## V<sub>2</sub>SiO<sub>4</sub> (space group Pnma, #62)
r2SCAN+U results
E<sub>f</sub>: -2.58 eV atom⁻¹